Task: estimate the BEEF-vdW result for YTaGe [#129].
Answer: E_f -0.57 eV/atom

Q: What does PBEsol give for Rb2TaBr2I4 [I4/mmm]?
A: The E_f is -1.21 eV/atom.

Q: What does AM05 give for Co3AgSn3 [#8] (remark: doubtful: it includes the strain energy of another functional's geometry)?
A: The E_f is 0.16 eV/atom.

Task: estimate the r²SCAN+rVV10 result for Sr2LiAuIn4 [#38].
Answer: E_f -0.52 eV/atom

Task: estimate the MACE-MPA-0 (machine-learned potential) result for Ba2HfNbSe6 [#123].
Answer: E_f -1.37 eV/atom

Task: estimate the PET-MAD-S 1.6 (machine-learned potential) result for Ti3Ru2Cu [#123].
Answer: E_f -0.56 eV/atom

Q: What does BEEF-vdW give for Co2Ga2Se5 [#164]?
A: The E_f is -0.33 eV/atom.

Q: What does PET-OMat-S (machine-learned potential) give for Ru2CoNiAl4 [#99]?
A: The E_f is -0.64 eV/atom.

Q: What does r2SCAN give for CoS2O7 [P-1] (remark: doubtful: it includes the strain energy of another functional's geometry)?
A: The E_f is -1.39 eV/atom.

Task: estimate the r2SCAN result for Fe2InS2 [I4/mmm].
Answer: E_f -0.21 eV/atom

Q: What does PET-OMat-S (machine-learned potential) give for LaInHgSe3 [#63]?
A: The E_f is -0.95 eV/atom.

Task: estimate the r²SCAN-L result for Rb2LiNiF6 [#225] (ferromagnetic configuration) (remark: doubtful: it includes the strain energy of another functional's geometry).
Answer: E_f -2.56 eV/atom

Q: What does PBEsol give for Sr8NbRuO12 [R-3]?
A: The E_f is -2.69 eV/atom.

Q: What does PET-MAD-S 1.6+D3(BJ) (machine-learned potential) give for HfTiS4 [I-4]?
A: The E_f is -1.39 eV/atom.

Q: What does LDA give for Ta3WCN2 [Imm2] (remark: doubtful: it includes the strain energy of another functional's geometry)?
A: The E_f is -0.93 eV/atom.

Task: estimate the PET-MAD-S 1.6 (machine-learned potential) result for VZnBi [#139].
Answer: E_f 0.06 eV/atom